HSE06 on r2SCAN+rVV10 geometries predicts that layered hexagonal phase of AlN containing magnesium at 16.7% and silicon at 16.7% of the cation sites, constrained to stay flat (Al32Mg8Si8N48 SQS supercell, one configuration, coherent with wurtzite (0001) at +3% biaxial strain) (remark: not checked against measurements) has an energy of the highest occupied state measured from the wurtzite film's, with the anions as the common reference of 0.62 eV and a lowest unoccupied eigenvalue with the wurtzite film's set to zero (anion alignment) of 0.79 eV. HSE06 on r2SCAN+rVV10 geometries gives layered hexagonal phase of AlN containing magnesium at 8.33% and titanium at 8.33% of the cation sites, constrained to stay flat (Al40Mg4Ti4N48 SQS supercell, one configuration, coherent with wurtzite (0001) at +3% biaxial strain) (remark: not checked against measurements) an energy of the highest occupied state measured from the wurtzite film's, with the anions as the common reference of 0.77 eV and a lowest unoccupied eigenvalue with the wurtzite film's set to zero (anion alignment) of 0.03 eV. HSE06 on r2SCAN+rVV10 geometries predicts that layered hexagonal phase of GaN containing calcium at 16.7% and silicon at 16.7% of the cation sites, constrained to stay flat (Ga32Ca8Si8N48 SQS supercell, one configuration, coherent with wurtzite (0001) at +2% biaxial strain) (remark: not checked against measurements) has an energy of the highest occupied state measured from the wurtzite film's, with the anions as the common reference of 0.23 eV and a lowest unoccupied eigenvalue with the wurtzite film's set to zero (anion alignment) of 0.08 eV. HSE06 on r2SCAN+rVV10 geometries predicts that layered hexagonal phase of AlN containing zinc at 16.7% and zirconium at 16.7% of the cation sites, constrained to stay flat (Al32Zn8Zr8N48 SQS supercell, one configuration, coherent with wurtzite (0001) at +2% biaxial strain) (remark: not checked against measurements) has an energy of the highest occupied state measured from the wurtzite film's, with the anions as the common reference of 0.71 eV and a lowest unoccupied eigenvalue with the wurtzite film's set to zero (anion alignment) of -0.52 eV.